Computed values

DFT-PBEsol predicts that Ti3Nb (#225) (remark: doubtful: it includes the strain energy of another functional's geometry) has an energy of mixing from Nb and Ti in the Im-3m structure of -3.574 meV/atom.